{"formula": "Ag2GeHgSSe3", "sg": "Cm", "xc": "PET-OMAD-S+D3(BJ) (machine-learned potential)", "bulk modulus B [GPa]": 46}